Simulation summary

HBr/InP(110) (6.1 molecules nm⁻² adsorbed on the clean surface), lateral cell area of 1.47 nm²; r2SCAN+rVV10 (remark: a rebuilt layer, which a real surface needn't reach; from a provisional projection); avg. ICOHP(P–In) before modification (intact back bonds, lifted surface P bound to 2 added H): -5.07 eV; ⟨ICOHP⟩ of intact P–In back bonds after modification (lifted surface P carrying 2 added H): -4.03 eV
(111) surface of cubic bixbyite In₂O₃, initially clean, following adsorption of 5.1 HCl nm⁻², lateral cell area of 1.78 nm²; r2SCAN+rVV10 (remark: a rebuilt layer, which a real surface needn't reach; from a provisional projection); average O-In back-bond ICOHP before surface modification (bonds that stay intact, surface O that receives 1 added H): -4.22 eV; ICOHP_avg,after of retained O–In back bonds for surface O coordinated by 1 added H: -2.97 eV